Simulation summary

compound	symmetry	system	method	remark	result
CaMgAl4	F-43m	-	HSE06 hybrid DFT	-	calculated band gap 0.00 eV
KNaLiP	R3m	-	OFR2	-	volume 25.7 Å³ per atom
AlB2N2P	I-4m2	+1.5% [110] uniaxial strain	DFT (PBEsol)	-	lowest optical phonon at the zone centre (negative if imaginary) 275.7 cm⁻¹; mean lattice thermal conductivity at 300 K 53.48 W/(m K); lattice thermal conductivity across the c axis at 300 K 59.77 W/(m K); mean lattice thermal conductivity at 300 K with a single isotope of each element 54.84 W/(m K)
Pb2CdSn2S5	R-3m	-	optB86b-vdW	-	calculated smallest direct gap 0.293 eV
ScHfTi2O4	P2/m	-	HSE06 hybrid DFT	doubtful: it includes the strain energy of another functional's geometry	energy of formation -2.36 eV per atom
Zr6SnSi	Pm-3	-	r2SCAN+SOC	-	energy of formation -0.37 eV per atom
Ag2HgGeS2TeSe	P1	-	MACE-MPA-0 (machine-learned potential)	-	volume 26.9 Å³ per atom
Y3Pt2Zn	P4/mmm	-	DFT (PBEsol)	-	density of states within about 0.2 eV of the Fermi level 0.600 states/eV per atom; shear modulus (Hill average) 41.26 GPa; Young's modulus (Hill average) 108.5 GPa; elastic constant C11 156.3 GPa; elastic constant C12 84.63 GPa; elastic constant C13 67.07 GPa
Ga2BP3	P3m1	-	PET-OMat-S (machine-learned potential)	-	volume 17.7 Å³ per atom
D022 VAl3	-	-0.8% [100] uniaxial strain	r2SCAN meta-GGA	-	volume 14.4 Å³ per atom
TaRh2	P-1	-	DFT (PBEsol)	-	volume 14.8 Å³ per atom
AgSb3S6	C2/m	-	DFT-LDA	-	shear modulus (Hill average) 18.69 GPa; Young's modulus (Hill average) 50.32 GPa; Poisson's ratio (Hill average) 0.346; longitudinal speed of sound in a polycrystal 3.920 km/s; transverse speed of sound in a polycrystal 1.902 km/s; elastic Debye temperature 229.3 K